the Σ7 (21-30) twin boundary in WC-type WC by r2SCAN => d_min(C-C) 2.69 Å, min. C-W interatomic distance, d_min 2.09 Å, d_min(W-W) 2.73 Å
the Σ17 (223)[1-10] symmetric tilt grain boundary in rock-salt TaC by r2SCAN => d_min(C-C) 1.57 Å, min. C-Ta interatomic distance, d_min 2.07 Å, d_min(Ta-Ta) 2.63 Å
the Σ5 (001) twist grain boundary in rock-salt TiC by r2SCAN => d_min(C-C) 1.51 Å, min. C-Ti interatomic distance, d_min 2.03 Å, d_min(Ti-Ti) 2.64 Å
orthorhombic dimolybdenum carbide by rev-vdW-DF2 => nearest-neighbor C-C distance 2.998 Å, closest C-Mo contact 2.098 Å, nearest-neighbor Mo-Mo distance 2.872 Å
Σ51 (551)[1-10] symmetric tilt grain boundary in diamond-cubic C by r2SCAN => nearest-neighbour C–C distance 1.46 Å
gaseous nBu⁺, singlet, rearranged, cation of: butyl radical by ωB97X-D3(BJ) => shortest C-C distance 1.422 Å, C-H distance (min.) 1.098 Å